First-principles data

1. LiCaFeF₆ (P4₂nm, no. 102), element: Li: DFT-r2SCAN mean binding energy of the Li 5.78 eV per atom, mean voltage for removing all the Li 5.78 V, swelling with the Li, against the emptied crystal -7.3 %, energy above rivals with all the Li removed 41 meV per atom, specific energy as a cathode for Li 715 Wh/kg